formula & symmetry & functional & result \\
\hline
Rh2NiSn & I4/mmm & r²SCAN & n(Rh 4d) per atom summed over filled states 8.5; band center ε_4d − E$_F$ of occupied Rh states -2.61 eV; n(Ni 3d) per atom summed over filled states 8.7; band center ε_3d − E$_F$ of occupied Ni states -2.15 eV; n(Sn 5s) per atom summed over filled states 1.3; band center ε_5s − E$_F$ of occupied Sn states -8.63 eV \\
Ca$_2$K$_2$SbP & No. 99 & r2SCAN+SOC & spin splitting of the valence band 0.00 meV; energy separation of the spin-split conduction bands 0.00 meV \\